{"compound": "(11-20)-oriented hexagonal Hf4InC2Sb surface", "space_group": "P-6m2", "system": "film 5.0 angstroms in thickness", "method": "HSE06", "calculated E_g [eV]": 0.00}
{"compound": "Mn3NiSe6", "space_group": "R-3", "method": "PBEsol", "mass per unit volume [g/cm³]": 6.564, "mean distance to the closest neighbouring atom [Å]": 2.451, "length of lattice vector a [Å]": 6.071, "c lattice constant [Å]": 16.58, "average distance between Ni and its 6 nearest neighbours [Å]": 2.452, "average distance between Mn and its 6 nearest neighbours [Å]": 2.464}
{"compound": "(100)-oriented tetragonal Sr2MnO3F surface", "space_group": "P4/nmm", "system": "film 9.5 angstroms in thickness", "method": "HSE06", "remark": "not the ground state; doubtful", "calculated E_g [eV]": 1.04}
{"compound": "trigonal Nb2CSe2", "space_group": "P-3m1", "system": "substitutional nitrogen impurity at the carbon site (N_{C}), 11.1% N substitution", "method": "r2SCAN+D3(BJ)", "length of lattice vector a [Å]": 3.320, "c lattice constant [Å]": 9.013, "relative change in volume per atom [%]": -0.019}
{"compound": "cubic MgRuNiGa", "space_group": "F-43m", "system": "neutral magnesium antisite on the gallium site (Mg_{Ga}), supercell of 32 atoms", "method": "r2SCAN", "mean outward relaxation of the nearest neighbours around the defect [Å]": 0.057, "displacement d_max of the most displaced host atom [Å]": 0.062}
{"compound": "tetragonal Sr2RhH5", "space_group": "I4mm", "method": "r2SCAN", "volume [Å^3/atom]": 13.8}
{"compound": "LuH3", "space_group": "P-3c1", "system": "Zr substituting for Lu, 1 in 6", "method": "r2SCAN+D3(BJ)-ATM+SOC", "calculated E_gap (HOMO-LUMO) [eV]": 0.000}
{"compound": "tetragonal ordered Cd0.5Zn0.5Se", "space_group": "I-42d", "system": "neutral selenium self-interstitial (Se_{i}), 32-atom supercell, referenced to the pure elements", "method": "SevenNet-0 (machine-learned potential)", "energy of formation [eV]": 1.45}
{"compound": "trigonal Zr4SnSe5Te5", "space_group": "P3m1", "system": "neutral selenium vacancy (V_{Se}) (site 2 of 5), supercell of 45 atoms", "method": "r2SCAN+D3(BJ)", "density of states N(E) averaged over approximately E_F ± 0.4 eV [states/eV per atom]": 0.311}
{"compound": "(11-20)-oriented rhombohedral BaLa2Pt surface", "space_group": "R-3m", "system": "film 10.6 angstroms in thickness", "method": "HISS", "remark": "doubtful: it includes the strain energy of another functional's geometry", "surface energy [J m⁻²]": 0.66}
{"compound": "(100)-oriented tetragonal Ag3Te surface", "space_group": "I4/mmm", "system": "film 6.4 angstroms in thickness", "method": "HSE06", "vacuum work function [eV]": 4.61}
{"compound": "Ta2WMoS8", "space_group": "P-6m2", "system": "Sb substituting for W, 1 in 4", "method": "vdW-DF-cx", "remark": "doubtful: the cells may differ in a second way, such as a distortion that only some of them made, so their differences needn't come from the stated change", "density of states N(E) averaged over approximately E_F ± 0.4 eV [states/eV per atom]": 0.394}
{"compound": "orthorhombic Fe12B5Si", "space_group": "Immm", "system": "neutral iron vacancy (V_{Fe}) (14-fold site), supercell of 36 atoms", "method": "PBEsol+DMFT", "remark": "doubtful: the cells may differ in a second way, such as a distortion that only some of them made, so their differences needn't come from the stated change", "maximum PM-phase persistent d-shell moment [Bohr magnetons]": 1.692, "maximum instantaneous local moment of a d shell [Bohr magnetons]": 2.319}
{"compound": "monoclinic Mg4Co", "space_group": "C2/c", "method": "HISS", "magnetic moment per atom [Bohr magnetons per atom]": 0.34}
{"compound": "In2Ga2Se3Te", "space_group": "Pm", "method": "HSE06+D3(BJ)", "E_f [eV/atom]": -0.54}
{"compound": "(010)-oriented orthorhombic Cu2SiS2Se surface", "space_group": "Imm2", "system": "film 16.5 angstroms in thickness", "method": "PBEsol", "calculated E_g [eV]": 0.36}